TPSS predicts that Cd3S2Se in Cm has a m_e* of 0.12 mₑ.
PBEsol gives SnGe in P6₃/mmc a density of states within about 0.2 eV of the Fermi energy of 0.510 states/eV per atom, a Fermi velocity averaged over the Fermi surface of 9.849 10⁵ m/s, a VRH shear modulus G of 13.31 GPa, a Hill Young's modulus E_H of 36.85 GPa, a relative total energy (P3̄m1 phase taken as zero) of 21.37 meV/atom and a VRH Poisson's ratio of 0.384.
PBE gives InGa₃O₆ in Cm ((001) biaxial strain, ε_∥ = +4.5%, ε_⊥ = 0) (remark: doubtful) a hole eff. mass (directional harmonic avg.) of 1.501 mₑ.
PBE predicts that GaVC₂ in P3m1 ((0001)-plane biaxial strain: +2%) has a unit-cell parameter a of 3.372 Å, a c of 15.65 Å, a calculated density of 4.677 g cm⁻³, a mean nearest-neighbour distance of 1.946 Å, a shortest center-to-vertex distance in the V coordination polyhedron of 1.794 Å and a maximum distance from V to its first-shell neighbors of 2.035 Å.
PET-MAD-S 1.6 (machine-learned potential) predicts that Cd₂SSe in Pmc2₁ (67% unlike-species pairs, Pmc21 ordering) has a volume per atom of 27.0 A^3/atom.
AM05 predicts that Nb₃Co₂Ni₂Si₅ in Pmm2 (remark: doubtful: it includes the strain energy of another functional's geometry) has a ΔH_f of -0.44 eV atom⁻¹.
PBE+U gives Li3Co3TeO8 in C2/m a unit-cell parameter a of 10.40 Å, a lattice constant b of 6.125 Å, a c of 6.043 Å and a β (conventional cell) of 124.9 degrees.
r2SCAN predicts that InBP2 in P-4m2 (+1.5% biaxial strain in the (001) plane) has a unit-cell parameter a of 3.647 Å, a c of 10.94 Å, a calculated density of 4.280 g cm⁻³, a mean nearest-neighbour distance of 2.239 Å, a shortest center-to-vertex distance in the In coordination polyhedron of 2.465 Å and a maximum distance from In to its first-shell neighbors of 2.495 Å.